Calculated properties

At the DFT (PBEsol) level, diffusion of the B_C-V_C complex in diamond (carbon) (path: the lowest for long-range travel, charge -1) shows a migration barrier of 4.01 eV.

According to DFT (r2SCAN), the Al adatom on Al-terminated D513 Cu2Al3(0001) (most stable rearrangement of the surface atoms found with 1×1 periodicity) (remark: this method missed its lab check on pure metals' adatoms; this form of the face wouldn't be stable in equilibrium) has a migration barrier of 0.87 eV.

At the optB86b-vdW on r2SCAN geometries level, Au migration by the interstitial mechanism in TiSi2 (space group Fddd) (axes a < b < c) (remark: not checked against measurements) shows a migration barrier (along [110]) of 0.87 eV, a migration barrier (in all three dimensions) of 0.95 eV and a solution energy at the highest saddle (against bulk Au) of 4.09 eV.

According to HSE06 on r2SCAN geometries, cobalt diffusion via vacancies in cubic hafnium(III) nitride (space group #225) (replacing nitrogen, with a nitrogen-site vacancy as its partner) (remark: not checked against measurements; a hybrid on so coarse a k-mesh is unreliable in a metal; activation energies built on it missed their lab check) has a migration barrier (in all three dimensions) of 3.01 eV and a top of the highest hop in which the guest moves (above the lowest guest-vacancy pair) of 3.01 eV.